compound  system  method  remark  on-site IFC of Cu (softest axis) [eV/Å²]  Cu self-force constant in the principal direction of intermediate stiffness [eV/Å²]  maximum principal value of the onsite force-constant tensor Φ_ii of the copper atom [eV/Å²]
diamond (C)  interstitial Cu atom (Cu_i), electrically neutral, paramagnetic with 1 unpaired e⁻  DFT-PBEsol  rough, as its electronic state depends on the k-points; the force constants are rough  7.8  36.4  70.5